Within HSE, CdCu₂Zn₂Se₅ (R3m) is found to have an electronic density of states near the Fermi level (within about 0.2 eV) of 0.403 states/eV per atom. Within PET-OMat-S+D3(BJ) (machine-learned potential), Cd₃S₂Se (Cmc2₁) is found to have a volume per atom of 26.3 Å^3/atom.